Q: What does ωB97M-V/SMD//B3LYP-D4 with no outer waters give for aqueous [ReO3(C3H3O4)(H2O)2] (distorted octahedral, singlet, ligand bound by 1 carboxyl O, protonated at carboxyl O; ligand, in any protonation state: malonate)?
A: The HOMO level is -11.052 eV, the lowest unoccupied molecular orbital (LUMO) energy (state may be diffuse) is -0.621 eV, the Gibbs energy of solvation in a continuum solvent is -134.5 kJ/mol and the electric dipole moment is 11.32 D.

Q: What does ωB97M-V/SMD//B3LYP-D4 with no outer waters give for [La(C₆H₄O₂)(OH)(H₂O)₄] (solvent: water) (distorted pentagonal bipyramidal, singlet, ligand bound by 2 phenolic O; ligand, in any protonation state: catecholate)?
A: The HOMO level is -7.114 eV, the lowest unoccupied molecular orbital (LUMO) energy (state may be diffuse) is 0.458 eV, the Gibbs energy of solvation in a continuum solvent is -264.0 kJ/mol and the electric dipole moment is 16.63 D.

Q: What does ωB97M-V/SMD//B3LYP-D4 with no outer waters give for [Al(C₈H₄O₄)(H₂O)₄]⁺ in aqueous solution (octahedral, singlet, ligand bound by 2 carboxyl O; ligand, in any protonation state: phthalate)?
A: The HOMO level is -9.537 eV, the lowest unoccupied molecular orbital (LUMO) energy (state may be diffuse) is 0.421 eV, the Gibbs energy of solvation in a continuum solvent is -492.1 kJ/mol and the magnitude of the dipole moment with the center of mass as origin is 24.92 D.

Task: estimate the ωB97M-V/SMD//B3LYP-D4 with no outer waters result for [WF₅(H₂O)]⁻ in aqueous solution (octahedral, triplet).
Answer: HOMO level -7.308 eV, lowest unoccupied molecular orbital (LUMO) energy (state may be diffuse) 0.724 eV, Gibbs energy of solvation in a continuum solvent -306.6 kJ/mol and magnitude of the dipole moment with the center of mass as origin 10.20 D

Task: estimate the ωB97M-V/SMD//B3LYP-D4 with no outer waters result for aqueous [Cu(C4H4O4)(H2O)]⁻ (distorted T-shaped, singlet, ligand bound by 2 carboxyl O; ligand, in any protonation state: succinate).
Answer: HOMO level -8.164 eV, lowest unoccupied molecular orbital (LUMO) energy (state may be diffuse) 0.679 eV, Gibbs energy of solvation in a continuum solvent -339.0 kJ/mol and magnitude of the dipole moment with the center of mass as origin 13.88 D

Q: What does ωB97M-V/SMD//B3LYP-D4 with no outer waters give for the [Ga(C₆H₁₅NO₃)(H₂O)₅]3+ cation in aqueous media (octahedral, singlet, ligand bound by 1 alcohol O, protonated at alcohol O ×2 and amine N; ligand, in any protonation state: triethanolamine)?
A: The HOMO level is -10.301 eV, the lowest unoccupied molecular orbital (LUMO) energy (state may be diffuse) is 0.302 eV, the Gibbs energy of solvation in a continuum solvent is -1638.8 kJ/mol and the magnitude of the dipole moment with the center of mass as origin is 5.53 D.

Task: estimate the ωB97M-V/SMD//B3LYP-D4 with no outer waters result for [Ta(C₅H₈NO₄)(OH)₄(H₂O)] (solvent: water) (octahedral, singlet, ligand bound by 1 carboxyl O, protonated at amine N; ligand, in any protonation state: L-glutamate).
Answer: HOMO level -10.091 eV, lowest unoccupied molecular orbital (LUMO) energy (state may be diffuse) 0.669 eV, Gibbs energy of solvation in a continuum solvent -266.5 kJ/mol and electric dipole moment 21.63 D